Simulation summary

ωB97M-V/SMD//B3LYP-D4 gives the aqueous cleavage of the Ti-N bond of Ti(OOH)(OH)2-NHTi(OH)3 (a cluster model of titanium nitride in peroxide) by HF with H3O⁺ (3 further explicit waters, etchant at 1 mol/L, its parts already together, a path on which the metal first binds the new group) (remark: this method missed its lab check; no saddle was found, so a constrained structure stands in for it; includes the metal's uptake of water; the metal may hold too few waters; forms with a further bridge, which can be much lower, were left out) a Gibbs free energy change ΔG on going from the separated reactants to the second TS (Ti–N scission) at 25 °C of -28.7 kJ mol⁻¹. r2SCAN-D4//PBE0-D3(BJ) predicts that the gas-phase reaction TiMeCl3 → TiCl3 + Me has an enthalpy of bond dissociation at 298 K of 226.3 kJ mol⁻¹. r2SCAN ΔSCF on r2SCAN+rVV10 geometries gives a surface Al atom (bonded to 6 Ru and 4 Al, and to 2 Co of the adsorbate; 0.1 Å below the adsorbate-free surface's top heavy atom) beside reacted dicobalt hexacarbonyl tert-butylacetylene (split into C10H9Co2O4 (on Al and Ru), 2 × CO (on Ru) and H (on Ru)) on pristine RuAl(110) (surface concentration Γ = 1.00 nm⁻²) (remark: its lab check passed, but had no case like this; other products may be lower) a binding energy offset of the aluminum 2p3/2 photoemission peak from the substrate's own peak of 0.39 eV, an Al 2p3/2 BE shift from the substrate line (initial-state part only) of 0.41 eV and a final-state contribution to the Al 2p3/2 core-level shift relative to the substrate peak of -0.02 eV. PBEsol ΔSCF on HSE06 geometries gives an O atom (bonded to 2 Si at 1.56 to 1.75 Å with an angle of 161°; 2.3 Å from the defect's centre; 4.9 Å into the amorphous SiO2 from the interface) at interstitial H (charge -1; 5.3 Å into the amorphous SiO2 from the interface) in a stack of SiO2 on Si(001) under 1.5% biaxial tension (remark: atoms' shifts narrowly missed their lab check; one small model of the interface) an E_B(O 1s, with defect) − E_B(O 1s, same atom without defect) of -2.60 eV, a contribution of initial-state effects to the oxygen 1s XPS shift compared with the same atom without the defect of -2.44 eV and a final-state (screening) contribution to the O 1s binding energy shift relative to the same atom in the defect-free structure of -0.16 eV. r2SCAN+rVV10 predicts that TiCl4 on the bare ZrN(100) surface (not dissociated, surface concentration 0.73E14 cm-2) has a deformation energy of the surface of 0.73 eV, a ΔE_def of the adsorbate of 3.72 eV, an interaction energy between the deformed adsorbate and the deformed surface of -10.38 eV, a nonlocal correlation contribution to the adsorption energy (dispersion) of -0.61 eV, an adsorption-induced change in zero-point energy of 0.02 eV and a maximum harmonic frequency of the adsorbate of 521 cm⁻¹. a collision-limit estimate on r2SCAN-D4//PBE0-D3(BJ) predicts that the gas-phase reaction TaF4(OEt) → TaF4 + OEt (remark: not checked against measurements) has a log10 of an upper bound on the high-pressure rate constant in s⁻¹ at 200 °C of -28.1, a log10 of an upper bound on the high-pressure rate constant in s⁻¹ at 300 °C of -19.7 and a log10 of an upper bound on the high-pressure rate constant in s⁻¹ at 400 °C of -13.9. optB88-vdW//r2SCAN+rVV10 gives the reaction O-[C3H9Si]* + MoO2Cl2 → O-MoOCl2(O[C3H9Si])* at a full inhibitor layer of (dimethylamino)trimethylsilane (bound by SiMe3(NMe2) + H* → SiC3H9* + C2H7N; 2.7 per nm²) on amorphous MoO3 with 4.1 OH per nm² (a model of molybdenum's native oxide) (1.46 nm² cell) (remark: not checked against measurements; one patch of a glass that a learned potential made) an E(adsorbed products) − E(separated reactants) of -0.36 eV. r2SCAN ΔSCF predicts that an O atom (of a hydroxyl; neighbours In at 2.13 Å (which has 6 O), In at 2.25 Å (6 O), In at 2.34 Å (6 O); H at 1.008 Å; 1.01 Å from the defect) at interstitial H (charge +1; as a hydroxyl; nearest metals Zn at 2.2 Å, In at 2.6 Å, In at 2.7 Å, In at 2.8 Å and In at 2.9 Å) in amorphous In-Ga-Zn oxide (In:Ga:Zn = 10:1:1) (remark: a learned potential made the glass; without the cell's charged background, about 0.2 eV higher per unit of positive charge) has an O 1s XPS binding energy shift vs. the mean over O atoms in the defect-free film of 1.47 eV. LAK ΔSCF on r2SCAN geometries predicts that an O atom (neighbours Ga at 1.84 Å (which has 4 O), Zn at 1.88 Å (3 O), Ga at 1.98 Å (3 O); 3.1 Å from the defect) at an O vacancy (charge 0; the missing O was bonded to 1 Ga and 2 Zn; nearest metals Ga at 1.5 Å, Zn at 1.7 Å, Zn at 2.8 Å, In at 3.1 Å and Ga at 3.6 Å) in low-density a-InGaZnO4 (ρ = 4.75 g/cm³) (remark: not checked against measurements; a learned potential made the glass) has an O 1s XPS binding energy shift vs. the mean over O atoms in the defect-free film of 0.64 eV. r2SCAN + SOC predicts that the Zr-Rh compound Zr3Rh5 [Cmcm] (r2SCAN-relaxed structure, b < c < a) has a Sharvin conductance per unit area through the (111) plane of 0.293 ×10¹⁵ S/m². transition-state theory on r2SCAN+rVV10 predicts that the reaction C4H10O3P* + H2O → BuPO3H2 + OH* at a full inhibitor layer of butylphosphonic acid (bound by BuPO3H2 + OH* → PC4H10O3* + H2O; 4.5 per nm²) on hydroxylated monoclinic ZrO2(-111) with 4.5 bridging OH nm⁻² (1.33 nm² periodic slab, gas held at 10 Pa) (remark: this method missed its lab check on layers' densities and losses; a higher saddle may lie on the way; other bonds change too; the reference surface relaxed to a lower form) has a log10(net TOF / s⁻¹) at 150 °C, without competing reactions of -12.8, a log10(net TOF / s⁻¹) at 250 °C, without competing reactions of -8.5, a log10(net TOF / s⁻¹) at 350 °C, without competing reactions of -5.6 and a log10(net TOF / s⁻¹) at 450 °C, without competing reactions of -3.5. HSE06-D3(BJ)//r2SCAN+rVV10 predicts that the reaction Si-H* + SiHCl3 → Si-SiCl3* + H2 on Si(110), with one H on each top Si atom (1.25 nm² cell) (remark: r2SCAN+rVV10 missed its lab check on barriers) has a transition-state energy relative to the adsorbed state of 2.46 eV and a transition-state energy referenced to the reactants at infinite separation of 2.06 eV. DFT (r2SCAN) gives Fe substituting for Al at the unstable stacking fault for 1/6[11-2] slip on (111) in Al [Fm-3m] a local magnetic moment on Fe in the site adjacent to the fault plane of 2.35 Bohr magnetons and a magnetic moment of Fe far from the fault of 2.31 Bohr magnetons. rev-vdW-DF2 on r2SCAN+rVV10 geometries predicts that the reaction P-O + NH3 → P-NH2 + H-O of one molecule with one P-O bond in phosphosilicate glass with one P to eight Si (modelled as Si32P4O74) (lowest found in a search over such bonds) (remark: barely checked against measurements; the glass is a bond-switching model; probably about 0.2 eV too low, to judge by coupled cluster on molecules; a higher saddle may lie on the way) has a transition-state energy relative to the gas-phase molecule and pristine glass of 0.92 eV. RPBE//rev-vdW-DF2 gives Ru(0001) with adsorbed CCHCHO (remark: the same calculation in rev-vdW-DF2 missed its lab check) a formation energy (gas-phase references: CH4, H2O, H2) of 4.00 eV. r2SCAN+rVV10//PBE0-D3(BJ) gives the gas-phase reaction HfCpCl3 → HfCpCl2 + Cl (remark: not checked against measurements) a molar reaction enthalpy at 298 K of 488.2 kJ mol⁻¹. r2SCAN-D4//ωB97X-D3(BJ) predicts that H⁻ production by DEA to gas-phase IrO2H with IrO2 as the neutral fragment (remark: not checked against measurements) has an E_th (thermochemical, 0 K) of 3.00 eV. rev-vdW-DF2 predicts that Rh on Mo's site in free-standing monolayer 2H-MoSe2 has a stable charge state at midgap Fermi level of 0.00 e. ωB97M-V//ωB97X-D3(BJ) gives the gas-phase dissociation GeCl(OH)⁺ → Ge(OH)⁺ + Cl (remark: not checked against measurements) a ΔE_diss(0 K) of 1.07 eV. r2SCAN+rVV10 predicts that the reaction Mo(CO)* → Mo(CO)(g) at the added Mo atom (originally bonded to 4 Mo) on Mo(110) with an adatom (1.75 nm² cell) (remark: not checked against measurements) has a desorption energy of the volatile etch product of 6.77 eV. ωB97M-V/SMD//B3LYP-D4 gives the second intermediate in the aqueous cleavage of the Si-C bond of Si(OH)3-CH2SiH3 (a cluster model of SiC or SiCO) by HF with H3O⁺ (3 further explicit waters, etchant at 1 mol/L, its parts already together, dissociative path; at this point: with the bond broken and nothing in its place) an IAO charge on the central Si atom of 1.93 e and an IAO charge on the leaving C of -0.89 e. r2SCAN with semicore states gives a Zn atom (bonded to 4 O at 1.95 to 1.99 Å) in amorphous In-Ga-Zn oxide (In:Ga:Zn = 5:1:6) (defect-free, quenched sample 4) (remark: such values missed their lab check; a learned potential made the glass; the sign means little, as η is near 1) a ⁶⁷Zn quadrupole coupling constant (C_Q) of 13.6 MHz. dielectric-dependent range-separated hybrid r2SCAN gives Hf_W–H_ad defect pair in a free-standing trigonal-prismatic (2H) WS2 monolayer (remark: the same atoms are lower as another defect; such values missed their lab check) a (0/-1) thermodynamic transition level above the valence band edge of 1.16 eV, a (0/-1) thermodynamic transition level below the conduction band edge of 1.77 eV and a charge-state transition energy E(0/-1) on the absolute vacuum scale of -5.27 eV. PBEsol + Landauer transport predicts that Al at the Σ5 [001] symmetric tilt grain boundary with (210) boundary plane in fcc Cu (on Cu sites, solute coverage 3.5 atoms/nm²) (remark: the same calculation in r2SCAN missed its lab check on pure metals' clean boundaries; may not be converged) has an impurity-induced excess boundary resistance (resistance × area) of 0.016 fΩ m², an area-specific resistance of 0.155 fΩ m², a mean electron reflection probability of 15.2 % and a Landauer conductance per unit cross-sectional area of 0.9831 ×10¹⁵ S/m². r2SCAN-D4//ωB97X-D3(BJ) predicts that F⁻ production by DEA to gas-phase MoF4Cl with MoF3Cl as the neutral fragment (remark: not checked against measurements) has an E_th (thermochemical, 0 K) of 0.90 eV. r2SCAN+rVV10 gives an adsorbed Ti4 cluster on the basal plane of monolayer 1T-HfS2 (no chemical reaction with the support) (remark: this method missed its lab check) an energy of the heaped or upright form less the flat-lying form of 0.07 eV. transition-state theory on HSE06-D3(BJ)//r2SCAN+rVV10 predicts that the etch step *OH + *OH → *O + H2O(g) (H2O forming from OH and a neighbouring OH; once the site has reacted with 2 HCl) on clean (0001) facet of α-Al2O3 (cell area 1.37 nm²) (remark: not checked against measurements; the initial surface may have a lower form; the products lie above the transition state) has a log10[k(25 °C)/s⁻¹] for crossing the barrier of -11.6, a log10[k(250 °C)/s⁻¹] for crossing the barrier of -0.7 and a log10[k(600 °C)/s⁻¹] for crossing the barrier of 5.1. RPBE//rev-vdW-DF2 predicts that the reaction NbF5* + SiH3* → NbF4* + SiH3F* on the Si-terminated NbSi2(10-12) surface (remark: this method puts whole depositions too far uphill) has an energy change of the surface reaction, each species adsorbed on its own of -1.10 eV. r2SCAN ΔSCF predicts that a Hf atom (bonded to 5 O at 2.05 to 2.48 Å and 1 N at 2.33 Å; 1.8 Å from the defect's centre; 2.4 Å into the amorphous HfO2 from the electrode's outer plane) at an O vacancy (2.0 Å into the amorphous HfO2 from the electrode's outer plane) in a stack of amorphous HfO2 layer between (001)-oriented TiN electrodes (remark: atoms' shifts narrowly missed their lab check; one small model of the interface; the stack has a lower, rebuilt form; the oxide's binding energies are probably too high) has a Hf 4f chemical shift with respect to HfF4 vapour (solid's binding energy from the Fermi level, vapour's from the vacuum level) of -8.78 eV. DFT (PBEsol) predicts that Rh self-diffusion along the coincidence interface of Rh(111) with N-terminated TiN(111) (matched at 16:13 surface cells, rotated by 13.9°, TiN strained by -0.4% and -0.4%) (remark: the same calculation in r2SCAN missed its lab check; an idealized interface) has an energy of formation of a Rh vacancy of 0.65 eV and a self-interstitial formation energy E_f^SIA of Rh of 4.26 eV. transition-state theory on optB88-vdW//r2SCAN+rVV10 predicts that TiI4 adsorbed on amorphous Si3N4 with surface densities of 4.3 NH2 and 4.3 NH per nm² (1.16 nm² periodic slab, gas held at 10 Pa) (remark: not checked against measurements; one patch of a glass that a learned potential made; the slab has a lower form) has a log10(equilibrium coverage) of the molecularly adsorbed species at 250 °C, as a fraction of sites and with reactions neglected of -2.2. r2SCAN + SOC + Boltzmann transport with a constant mean free path predicts that Pd5ZnP [P4/mmm] (r2SCAN structure) (remark: not checked against measurements) has a [ρ(B) − ρ(0)]/ρ(0) (orbital, B ⊥ J, mean of three axes, Bλ = 100 T nm) of 1.1 %, a [ρ(B) − ρ(0)]/ρ(0) (orbital, B ⊥ J, mean of three axes, Bλ = 1000 T nm) of 34 %, a longitudinal Lorentz-force magnetoresistance Δρ/ρ_0 (three-axis mean, B × mean free path = 100 T nm) of 0.37 % and a longitudinal Lorentz-force magnetoresistance Δρ/ρ_0 (three-axis mean, B × mean free path = 1000 T nm) of 11 %.